Calculated properties

Compound; Space group; System; observed; Method; Remark; Result
Ca2Co3Pt; R-3m, no. 166; -; -; DFT (PBEsol); -; net spin moment 0.64 μB/atom
Ca2BiSb2; Immm, no. 71; -; -; DFT-LDA; without LO-TO splitting; highest-frequency Γ mode without LO–TO splitting 191 cm⁻¹
Pt4Cu3; R3, no. 146; -; -; DFT (PBEsol); -; ΔHf -0.10 eV atom⁻¹
wurtzite BeTe; -; -; BeTe (F-43m): density 5.09 g/cm³; r2SCAN meta-GGA; -; "unit-cell parameter a 3.989 angstrom; unit-cell edge length c 6.590 angstrom; density ρ 4.996 g cm⁻³; mean distance to the closest neighbouring atom 2.449 angstrom; average bond length from Te to its 4 closest atoms 2.452 angstrom"
Ir2Ni; P-3m1, no. 164; +2% uniaxial strain along [11-20]; -; HSE06 hybrid DFT; -; V/N 13.5 Å3/atom
Cu2SnTe3; Imm2, no. 44; at 3 GPa; -; HSE06 hybrid DFT; doubtful; calculated min. direct gap 0.412 eV
MgK2ZnF6; Fm-3m, no. 225; -; -; optB86b-vdW; -; electron band mass 0.53 m0
RbLiZnS2; C2/c, no. 15; +4.5% biaxial strain in the (100) plane, other dimensions held; -; r2SCAN meta-GGA; -; "energy relative to the unstrained structure 22.95 meV atom⁻¹; direction-averaged in-plane stress σip (positive for tension) 3.325 GPa"
MgCdO2; R3m, no. 160; at 2 GPa; -; evGW@r2SCAN; -; calculated min. direct gap 2.771 eV
orthorhombic CrB; -; +1.5% shear strain between [001] and [010]; unstrained CrB (orthorhombic, Bf type, Cmcm): band gap 0 eV (metallic, no gap); r2SCAN meta-GGA; -; calculated energy band gap 0.00 eV
BaSrO4; Pmmm, no. 47; 1 + 1 superlattice; -; AFQMC; -; cohesive energy 4.459 eV atom⁻¹
CsRbLi2S2; P4mm, no. 99; -; -; DFT (PBEsol); -; static k value 8.9
Ta2NbN3; P-62c, no. 190; -; -; DFT (PBEsol); -; ΔHf -1.34 eV atom⁻¹
Sc2CrN3; C2/m, no. 12; -; -; r2SCAN meta-GGA; -; V/N 10.6 Å3/atom
Pd3Ag2AuO6; P2/m; -; -; r2SCAN meta-GGA; -; "average bond length from Ag to its 4 closest atoms 2.228 angstrom; average bond length from Au to its 4 closest atoms 2.052 angstrom"
TiMoSi3C5; P3m1, no. 156; -; -; SevenNet-0 (machine-learned potential); without LO-TO splitting; highest-frequency Γ mode without LO–TO splitting 775 cm⁻¹
D03 Fe3Ga; -; +4.5% shear strain between [001] and [110]; -; r2SCAN meta-GGA; -; calculated energy band gap 0.00 eV
K2NiF4-type Sr2VO4; -; -; -; DFT-LDA; -; "DOS within ~0.2 eV of EF 0.337 states/eV per atom; spin polarization near the Fermi level 77.18 %; maximum atom-resolved spin moment 0.709 Bohr magnetons"
WO3; P-421m; -; WO3 (phase not stated): band gap 2.7 eV (indirect, approximate); rVV10; doubtful: the cells may differ in a second way, such as a distortion that only some of them made, so their differences needn't come from the stated change; calculated energy band gap 1.18 eV
Mg3ZrIr4; P4/mmm; on the lattice of Mg3TaIr4; -; HSE06 hybrid DFT; -; DOS within ~0.2 eV of EF 0.245 states/eV per atom
Zn2CdSe2Te; Cmc2_1, no. 36; -; -; r2SCAN-L; -; ΔHf -0.68 eV atom⁻¹
rock-salt TaC; -; -; -; HSE06 hybrid DFT; -; DOS within ~0.4 eV of EF 0.239 states/eV per atom
Ti2MoPd3Ge3; Amm2, no. 38; -; -; DFT (PBEsol); -; lowest zone-center optical phonon frequency (negative if imaginary) 98.53 cm⁻¹
Pt8NiPd; P4/m, no. 83; +1.6% biaxial strain in the (001) plane, other dimensions held; -; HSE06 hybrid DFT; -; calculated energy band gap 0.00 eV